r2SCAN run on In₅AlAs₄Sb₂ (space group P1), selenium substitutional on antimony (next to 1 Al and 3 In), site fraction 1/4 finished: calculated width of the largest electronic gap close to EF = 0.226 eV, calculated ε(lowest unoccupied) − ε(highest occupied) = 0.000 eV
MACE-MPA-0 (machine-learned potential) run on GeSi₄O₁₀ (space group F222), neutral oxygen vacancy defect (site 2 of 3), pure-element reservoirs, 30-atom supercell finished: ΔEf = 6.2 eV